{"formula": "Ba2PdTe", "sg": "R-3m", "xc": "PBEsol", "V/N [Å^3/atom]": 37.6}